Calculated properties

| Compound | Symmetry | System | Functional | Remark | Result |
|---|---|---|---|---|---|
| Y₈Bi₃SbTe₄ | R-3m, #166 | neutral boron at an interstitial site, 32-atom cell | LDA | - | density of electronic states g(E) within roughly 0.4 eV on either side of the Fermi level 0.406 states/eV per atom |
| NiAs-type ScTe | P6₃/mmc, #194 | hafnium-on-scandium substitution, 1 in 24 | LDA | - | density of electronic states g(E) within roughly 0.4 eV on either side of the Fermi level 0.847 states/eV per atom |
| Ti2GaC MAX phase | P63/mmc | Br substituting for C, 1 in 8 | r2SCAN+SOC | - | density of electronic states g(E) within roughly 0.4 eV on either side of the Fermi level 0.425 states/eV per atom |
| Mn₂FeCo | Pmm2, #25 | aluminum-on-iron substitution, 1 in 8 | HSE06 | - | density of electronic states g(E) within roughly 0.4 eV on either side of the Fermi level 0.652 states/eV per atom |
| Ca3Cu8Ga3 | P-1 | neutral Cu-on-Ca antisite (15-fold site), 28-atom cell | HSE06 | - | density of electronic states g(E) within roughly 0.4 eV on either side of the Fermi level 0.303 states/eV per atom |
| Nb2MoSi2 | P4/mbm | - | PBEsol | - | density of electronic states g(E) within roughly 0.4 eV on either side of the Fermi level 0.625 states/eV per atom; polycrystalline shear modulus in the Voigt-Reuss-Hill approximation 128.4 GPa; modulus of elasticity (Hill average) 322.2 GPa; elastic stiffness c11 392.5 GPa; elastic stiffness c12 146.0 GPa; elastic stiffness c13 149.0 GPa |
| Ta₂MoS₅Se | - | free-standing 2D crystal | GAM | - | density of electronic states g(E) within roughly 0.4 eV on either side of the Fermi level 0.587 states/eV per atom |
| C15 TiCr₂ | - | manganese-on-titanium substitution, 1 in 8 | LDA | - | density of electronic states g(E) within roughly 0.4 eV on either side of the Fermi level 0.855 states/eV per atom; spin polarization near EF 1.90 %; net spin magnetic moment per cell 0.213 μB; highest spin moment of any atom 0.264 μB |
| TaS2 | C2/m | - | LDA | - | density of electronic states g(E) within roughly 0.4 eV on either side of the Fermi level 0.489 states/eV per atom |
| Ti₂NbMo₅ | I4/mmm, #139 | - | PBEsol | - | density of electronic states g(E) within roughly 0.4 eV on either side of the Fermi level 0.969 states/eV per atom |
| TiFePt₂ | P4/mmm, #123 | nickel-on-iron substitution, 1 in 8 | r2SCAN-L | doubtful | density of electronic states g(E) within roughly 0.4 eV on either side of the Fermi level 0.515 states/eV per atom; spin polarization near EF -72.19 %; net spin magnetic moment per cell 12.89 μB; highest spin moment of any atom 2.514 μB |
| Ti₄Nb₃ | P2₁/m, #11 | neutral vacancy on the niobium sublattice (site 2 of 3), 28-atom cell | r2SCAN+D3(BJ)-ATM | - | density of electronic states g(E) within roughly 0.4 eV on either side of the Fermi level 1.368 states/eV per atom |
| Fe₃GaAl₂ | P4/mmm, #123 | - | r2SCAN | doubtful | density of electronic states g(E) within roughly 0.4 eV on either side of the Fermi level 0.904 states/eV per atom; highest spin moment of any atom 1.889 μB |
| La5TlSeS3 | Cm | - | PBEsol | - | density of electronic states g(E) within roughly 0.4 eV on either side of the Fermi level 0.500 states/eV per atom; mixing energy relative to La₅TlSe₄ and La₅TlS₄ in the I4/m structure 4.616 meV/atom |
| inverse perovskite La₃InO | - | - | r2SCAN | - | density of electronic states g(E) within roughly 0.4 eV on either side of the Fermi level 0.669 states/eV per atom |
| Sc₂TiSnN | P4/mmm, #123 | indium-on-scandium substitution, 1 in 12 | PBEsol | - | density of electronic states g(E) within roughly 0.4 eV on either side of the Fermi level 0.819 states/eV per atom |
| Ti₄CuAg₅ | Amm2, #38 | - | r2SCAN | - | density of electronic states g(E) within roughly 0.4 eV on either side of the Fermi level 0.645 states/eV per atom; spin polarization near EF 9.52 %; highest spin moment of any atom 0.891 μB |
| Ti₃Nb₃C₂N₄ | Pm, #6 | neutral vacancy on the nitrogen sublattice (next to 5 Nb and 1 Ti), 24-atom cell | PBEsol | - | density of electronic states g(E) within roughly 0.4 eV on either side of the Fermi level 0.390 states/eV per atom |
| TaWMo₂N₄ | C2, #5 | neutral nitrogen self-interstitial, 24-atom cell | PBEsol | - | density of electronic states g(E) within roughly 0.4 eV on either side of the Fermi level 0.401 states/eV per atom |
| Ti10Ga3As3 | P-62m | neutral Ti vacancy (next to 3 As, 3 Ga and 2 Ti), 48-atom cell | r2SCAN+SOC | - | density of electronic states g(E) within roughly 0.4 eV on either side of the Fermi level 0.712 states/eV per atom |
| AuCuSi | F-43m, #216 | neutral oxygen at an interstitial site, 24-atom cell | vdW-DF2 | - | density of electronic states g(E) within roughly 0.4 eV on either side of the Fermi level 0.329 states/eV per atom |
| ZrTi5Co4Si6 | Amm2 | - | PBEsol | - | density of electronic states g(E) within roughly 0.4 eV on either side of the Fermi level 0.779 states/eV per atom; mixing energy relative to Zr₃Co₂Si₃ and Ti₃Co₂Si₃ in the Cmcm structure 5.550 meV/atom |
| UBi₂ | P4/nmm, #129 | magnesium-on-bismuth substitution (5-fold site), 6.25% Mg | LDA | not the ground state | density of electronic states g(E) within roughly 0.4 eV on either side of the Fermi level 2.508 states/eV per atom; spin polarization near EF 77.96 %; net spin magnetic moment per cell 17.01 μB; highest spin moment of any atom 2.067 μB |
| Au₅Ag | P-6m2, #187 | gallium-on-gold substitution (site 3 of 3), 5% Ga | PBEsol | doubtful: the k-mesh, or the interpolation on it, may be too coarse | density of electronic states g(E) within roughly 0.4 eV on either side of the Fermi level 0.324 states/eV per atom |